Simulation summary

Q: What does PBE0 give for orthorhombic BC2LiO6 in Pnn2, orthorhombic?
A: The magnetic moment is 0.00 μB/atom.

Q: What does DFT (r2SCAN) give for Pb2O(TeO3) in C2/m?
A: The magnetic moment is 0.00 μB/atom.

Q: What does r²SCAN+D4 give for monoclinic C3H3PN2 in Cm, monoclinic?
A: The magnetic moment is 0.00 μB/atom.

Q: What does DFT (r2SCAN) give for orthorhombic Li3Pd4Sn11 in Amm2, orthorhombic?
A: The magnetic moment is 0.00 μB/atom.